DFT results

r²SCAN gives a-Si0.48B0.3Al0.14Sr0.08O1.7 (remark: a learned potential made the glass) a dielectric constant κ (static) of 5.069.
r²SCAN predicts that a-Ta0.61W0.39O2.695 (remark: a learned potential made the glass) has a dielectric constant κ (static) of 17.277.
r²SCAN gives a-Al0.75Mg0.25OxNy (N/(N+O) = 0.2) (remark: a learned potential made the glass) a dielectric constant κ (static) of 8.909.
r²SCAN predicts that a-In0.55Sn0.45O1.725 (remark: a learned potential made the glass) has a dielectric constant κ (static) of 15.134.
r²SCAN predicts that a-Sn0.46In0.39Ga0.15O1.73 (remark: a learned potential made the glass) has a dielectric constant κ (static) of 15.388.
r²SCAN gives a-Ge48Se37Te15 (remark: a learned potential made the glass) a dielectric constant κ (static) of 26.390.
r²SCAN gives a-Sb47Te53 (remark: a learned potential made the glass) a dielectric constant κ (static) of 39.695.
r²SCAN predicts that amorphous (GeO<sub>2</sub>)<sub>0.198</sub>(Nb<sub>2</sub>O<sub>5</sub>)<sub>0.06</sub>(La<sub>2</sub>O<sub>3</sub>)<sub>0.038</sub>(TeO<sub>2</sub>)<sub>0.703</sub> (remark: a learned potential made the glass) has a dielectric constant κ (static) of 19.722.
r²SCAN predicts that a-B0.39Si0.37Ge0.24O1.805 (remark: a learned potential made the glass) has a dielectric constant κ (static) of 4.114.
r²SCAN predicts that a-Si0.87Ge0.13O2 (remark: a learned potential made the glass) has a dielectric constant κ (static) of 4.115.
r²SCAN gives amorphous Ge26Si14Te60 (remark: a learned potential made the glass) a dielectric constant κ (static) of 16.072.
r²SCAN predicts that a-Zr0.54Hf0.46OxNy (N/(N+O) = 0.42) (remark: a learned potential made the glass) has a dielectric constant κ (static) of 27.280.
r²SCAN gives a-Hf0.78Nb0.15Al0.07O2.04 (remark: a learned potential made the glass) a dielectric constant κ (static) of 19.054.
r²SCAN predicts that a-As29S71 (remark: a learned potential made the glass) has a dielectric constant κ (static) of 7.447.
r²SCAN gives amorphous Hf65Mg35 oxide (remark: a learned potential made the glass) a dielectric constant κ (static) of 17.238.
r²SCAN gives a-Ge20Si22Te58 (remark: a learned potential made the glass) a dielectric constant κ (static) of 16.075.
r²SCAN gives a-Zr0.66Ta0.34O2.17 (remark: a learned potential made the glass) a dielectric constant κ (static) of 22.788.
r²SCAN gives a-Zn0.46Sn0.29Ga0.2In0.05O1.415 (remark: a learned potential made the glass) a dielectric constant κ (static) of 14.904.
r²SCAN predicts that a-La0.56Al0.44OxNy (N/(N+O) = 0.3) (remark: a learned potential made the glass) has a dielectric constant κ (static) of 22.926.
r²SCAN predicts that a-Ta0.58Mg0.24Al0.1Si0.08O2 (remark: a learned potential made the glass) has a dielectric constant κ (static) of 12.468.
r²SCAN predicts that a-Hf0.53Ta0.47O2.235 (remark: a learned potential made the glass) has a dielectric constant κ (static) of 19.447.
r²SCAN predicts that a-Zn0.51Ga0.26Mg0.23O1.13 (remark: a learned potential made the glass) has a dielectric constant κ (static) of 10.984.
r²SCAN gives a-As31S27Se31Si11 (remark: a learned potential made the glass) a dielectric constant κ (static) of 7.980.
r²SCAN predicts that a-Ge22S78 (remark: a learned potential made the glass) has a dielectric constant κ (static) of 5.263.